Simulation summary

two α-In2Se3-type In2S3 layers, the upper one fourfold side up and the lower one fourfold side down, sliding from AbBcA BaCcB to AbBcA CbAaC stacking, under a vertical pressure of 1 GPa, sites lettered from the bottom, anions in capitals by DFT-LDA (remark: not checked against measurements; a layer's own planes slip at some shifts, so it may keep its form only by symmetry) => formation energy of a shear domain wall within the FK model 0.901 eV/nm, tensile domain-wall energy per unit length in the FK model 1.648 eV/nm, domain wall (DW) width (tensile type, Frenkel-Kontorova estimate) 4.80 nm
two-layer MoSSe stack with atomic planes Se, Mo, S, S, Mo, Se from bottom to top, under interlayer sliding from AbA BcB into AbA CaC stacking, under a vertical pressure of 1 GPa, sites lettered from the bottom, anions in capitals by r2SCAN+rVV10 (remark: not checked against measurements) => formation energy of a shear domain wall within the FK model 1.080 eV/nm, tensile domain-wall energy per unit length in the FK model 1.750 eV/nm, domain wall (DW) width (tensile type, Frenkel-Kontorova estimate) 5.47 nm
bilayer of ZrSSe (S-Zr-Se from the bottom) on ZrSSe (Se-Zr-S from the bottom) sliding from AcB CaB to AcB AbC stacking, sites lettered from the bottom, anions in capitals by r2SCAN+rVV10 (remark: not checked against measurements) => formation energy of a shear domain wall within the FK model 0.635 eV/nm, tensile domain-wall energy per unit length in the FK model 1.005 eV/nm, domain wall (DW) width (tensile type, Frenkel-Kontorova estimate) 7.43 nm
parallel MoSi2N4 bilayer sliding from AbBcBbA BcCaCcB to AbBcBbA CaAbAaC stacking, under a vertical pressure of 8 GPa, sites lettered from the bottom, anions in capitals by DFT-LDA (remark: not checked against measurements) => formation energy of a shear domain wall within the FK model 2.787 eV/nm, tensile domain-wall energy per unit length in the FK model 4.716 eV/nm, domain wall (DW) width (tensile type, Frenkel-Kontorova estimate) 6.67 nm
a bilayer of BiTeBr (Te-Bi-Br from the bottom) on BiTeBr (Br-Bi-Te from the bottom) sliding from AcB CaB to AcB AbC stacking, sites lettered from the bottom, anions in capitals by optB86b-vdW (remark: not checked against measurements; sensitive to the choice of valence shells) => formation energy of a shear domain wall within the FK model 0.562 eV/nm, tensile domain-wall energy per unit length in the FK model 0.930 eV/nm, domain wall (DW) width (tensile type, Frenkel-Kontorova estimate) 4.08 nm
a parallel bilayer of GaSe sliding from AbbA BccB to AbbA CaaC stacking, at -4% biaxial strain, sites lettered from the bottom, anions in capitals by r2SCAN+rVV10 (remark: not checked against measurements) => formation energy of a shear domain wall within the FK model 0.681 eV/nm, tensile domain-wall energy per unit length in the FK model 1.137 eV/nm, domain wall (DW) width (tensile type, Frenkel-Kontorova estimate) 8.78 nm
an antiparallel bilayer of Bi2SeTe2 sliding from AbCaB CbAcB to AbCaB AcBaC stacking, sites lettered from the bottom, anions in capitals by rev-vdW-DF2 (remark: not checked against measurements; sensitive to the choice of valence shells) => formation energy of a shear domain wall within the FK model 0.872 eV/nm, tensile domain-wall energy per unit length in the FK model 1.421 eV/nm, domain wall (DW) width (tensile type, Frenkel-Kontorova estimate) 5.48 nm